With HSE06, we obtain for an N dangling bond (backed by two Si) with added H near the interface of nitrided SiO2 on Si0.75Ge0.25(110) strained to Si (0.2 Å into the Si0.75Ge0.25 from interface 2) (remark: one site in one model; the defect moves or rebonds away from this site; a lower structure may be missing; this method missed its lab check) a passivation reaction energy E_r (products minus reactants) using H2 molecules as the reference, with the Fermi level halfway between the Si0.75Ge0.25 band edges of -1.17 eV.